{"formula": "Zr6InAl", "sg": "Pm-3", "case": "neutral Al vacancy, 32-atom cell, from the pure elements", "xc": "DFT (r2SCAN)", "formation energy E_f [eV]": 3.80}
{"formula": "MgCd2Zn4O7", "sg": "Cm, No. 8", "xc": "DD-r2SCANH", "calculated max. energy gap near E_F [eV]": 2.973, "calculated energy of the lowest unoccupied state relative to the highest occupied state [eV]": 2.973}